First-principles data

Task: estimate the DFT-r2SCAN result for an interstitial Ba solute atom in organically modified silicate glass (SiCOH) with two methyl groups to every three Si (defect charge +2, energetically preferred site of each cell, arithmetic mean over cells) (remark: this method missed its lab check; the glass is a bond-switching model).
Answer: shortest interatomic distance from Ba 2.73 angstrom